* hexagonal Co(0001) on rhombohedral YOF(0001): r2SCAN+rVV10 with HSE06 band edges (remark: this method failed a lab check: a barrier's change between two metals on one substrate) electron barrier height 3.11 eV, hole barrier height 3.55 eV